{"compound": "Ti3Zn2Ga", "space_group": "Cmmm, No. 65", "method": "r²SCAN+rVV10", "remark": "the crystal is unstable", "energy release (−ΔE) on reactive uptake of F2 [eV per molecule]": 10.17}